Computed values

## a free-standing (210) film of 7 cation layers cut from antipolar orthorhombic (Pbca) HfO2, indexed on a 10.0 × 5.2 × 5.0 Å cell, bare
r2SCAN+rVV10 results
remark: this method missed its lab check
change from the bulk in the spacing between cation layers 1 and 2 (counted from the face with the higher vacuum level): -11.3 %
change from the bulk in the spacing between cation layers 2 and 3 (counted from the face with the higher vacuum level): 7.1 %
change from the bulk in the spacing between cation layers 3 and 4 (counted from the face with the higher vacuum level): -1.0 %
change from the bulk in the spacing between cation layers 4 and 5 (counted from the face with the higher vacuum level): -2.8 %
change from the bulk in the spacing between cation layers 5 and 6 (counted from the face with the higher vacuum level): 7.4 %
change from the bulk in the spacing between cation layers 6 and 7 (counted from the face with the higher vacuum level): -17.3 %

## freestanding (011)-oriented Hf0.5Zr0.5O2 thin film 8 cation layers thick, cut from the ferroelectric orthorhombic Pca2_1 phase, polar axis c, Hf and Zr in alternate planes, with 2 × (OH⁻ added on the positive face and H⁺ added on the negative face) per 37 Å² cell
r2SCAN+rVV10 results
remark: not checked against measurements
change from the bulk in the spacing between cation layers 1 and 2 (counted from the polarization's positive face): -14.3 %
change from the bulk in the spacing between cation layers 2 and 3 (counted from the polarization's positive face): 3.0 %
change from the bulk in the spacing between cation layers 3 and 4 (counted from the polarization's positive face): -4.3 %
change from the bulk in the spacing between cation layers 4 and 5 (counted from the polarization's positive face): -4.3 %
change from the bulk in the spacing between cation layers 5 and 6 (counted from the polarization's positive face): -3.9 %
change from the bulk in the spacing between cation layers 6 and 7 (counted from the polarization's positive face): 0.9 %

## a free-standing (100) film of 8 cation layers cut from tetragonal (P42/nmc) ZrO2, indexed on a 3.6 × 3.6 × 5.2 Å cell, with 1 × (O replaced by NH) on each face per 37 Å² cell
r2SCAN+rVV10 results
remark: not checked against measurements; it may have no barrier to the lower form; only metastable
change from the bulk in the spacing between cation layers 1 and 2 (counted from the surface, mean of both faces): -15.9 %
change from the bulk in the spacing between cation layers 2 and 3 (counted from the surface, mean of both faces): 5.6 %
change from the bulk in the spacing between cation layers 3 and 4 (counted from the surface, mean of both faces): -0.1 %
change from the bulk in the spacing between cation layers 4 and 5 (counted from the surface, mean of both faces): -0.4 %